First-principles data

With r2SCAN, we obtain for zinc replacing indium (site 1 of 6) in monoclinic Au<sub>5</sub>Ag<sub>4</sub>In<sub>6</sub> (#8) (1 of 18 replaced) an electronic density of states near the Fermi level (within about 0.4 eV) of 0.342 states/eV per atom.
With LDA, we obtain for orthorhombic Pb<sub>6</sub>Te<sub>3</sub>SeS<sub>2</sub> (#47) (remark: doubtful: the cell and its end members may not have kept one structure) a formation energy referenced to the Pmmm phases of Pb<sub>2</sub>TeSe and Pb<sub>2</sub>TeS of 6.975 meV per atom.
With MS-PBEl, we obtain for a rhombohedral YSc<sub>2</sub>Pd<sub>4</sub>In(10-10) slab (#166) (4.0 Å slab) an electronic density of states near the Fermi level (within about 0.2 eV) of 0.688 states/eV per atom.
Calculations on tetragonal Ti<sub>4</sub>NbGe<sub>3</sub> (#140) with rev-vdW-DF2 yield an electronic density of states near the Fermi level (within about 0.4 eV) of 0.868 states/eV per atom.